Simulation summary

Task: estimate the r2SCAN+rVV10 result for the (01-15) surface of NaLiSc2Te4 in R-3m.
Answer: surface energy σ 0.5 J m-2

Task: estimate the r2SCAN meta-GGA result for Be₆BCl₃F₁₂(101̄1) surface in R3̄m.
Answer: surface energy σ 0.4 J m-2

Q: What does r2SCAN+D4 give for AlTe₃(011̄2) surface in P3̄m1 (remark: perhaps lowered by a distortion)?
A: The surface energy σ is 0.2 J m-2.

Q: What does r2SCAN meta-GGA give for TiTaMo₄(102) surface in P4/mmm?
A: The surface energy σ is 3.1 J m-2.

Task: estimate the r2SCAN meta-GGA result for MgZn₂Se₃(110) surface in Cmc2₁.
Answer: surface energy σ 0.4 J m-2

Q: What does r2SCAN meta-GGA give for NaCu₅Cd₂Ga₄(102) surface in P4/mbm?
A: The surface energy σ is 0.8 J m-2.

Q: What does r2SCAN meta-GGA give for the (001) surface of BaScIr in P4/nmm?
A: The surface energy σ is 0.2 J m-2.

Q: What does r2SCAN+rVV10 give for Ba₂PdH₄(010) surface in P2₁/c?
A: The surface energy σ is 0.7 J m-2.

Task: estimate the r2SCAN meta-GGA result for the (10-11) surface of Rh3Ge2 in P-3m1.
Answer: surface energy σ 1.6 J m-2

Q: What does r2SCAN meta-GGA give for Au₄HgSb₁₂(110) surface in Im3̄?
A: The surface energy σ is 0.4 J m-2.

Task: estimate the DFT (PBEsol) result for Cd₂ZnBeTe₄(010) surface in Pc.
Answer: surface energy σ 0.3 J m-2

Q: What does r2SCAN meta-GGA give for TaCuGa₂(212) surface in P4/mmm?
A: The surface energy σ is 1.8 J m-2.

Task: estimate the r2SCAN+rVV10 result for MgGa₂Te₄(101) surface in I4̄.
Answer: surface energy σ 0.6 J m-2

Task: estimate the r2SCAN meta-GGA result for V₄₈Ga₁₅BC₁₅N(101̄) surface in P1.
Answer: surface energy σ 2.3 J m-2

Task: estimate the r2SCAN meta-GGA result for ZnBeTe₂(130) surface in Pmc2₁.
Answer: surface energy σ 0.3 J m-2

Task: estimate the r2SCAN meta-GGA result for YZn₃P₃(202̄1) surface in P6₃/mmc (remark: may be polar).
Answer: surface energy σ 0.8 J m-2

Q: What does r2SCAN+rVV10 give for Sr₂Mg₃Se₅(101̄7) surface in R3̄m?
A: The surface energy σ is 0.5 J m-2.

Task: estimate the r2SCAN meta-GGA result for scheelite-type hafnium orthosilicate(001) surface in I4₁/a.
Answer: surface energy σ 1.2 J m-2

Task: estimate the r2SCAN meta-GGA result for the (311̄) surface plane of tetraboron carbide (B₄C) in Cm (remark: may be polar).
Answer: surface energy σ 3.2 J m-2

Task: estimate the r2SCAN meta-GGA result for Lu₂Zn₄HfO₄S₅(701) surface in C222.
Answer: surface energy σ 0.9 J m-2

Task: estimate the r2SCAN+rVV10 result for LaDyO₂Cl₂(001) surface in P2₁/m.
Answer: surface energy σ 0.3 J m-2

Q: What does r2SCAN meta-GGA give for Hf₃Sn₂O₈(100) surface in Pc?
A: The surface energy σ is 0.1 J m-2.

Task: estimate the r2SCAN meta-GGA result for AcNiC₂(211) surface in P4/nmm (nonmagnetic calculation) (remark: perhaps lowered by a distortion).
Answer: surface energy σ 0.6 J m-2

Task: estimate the r2SCAN+U result for the (001) surface of PbNi19O20 in P4/nmm.
Answer: surface energy σ 0.1 J m-2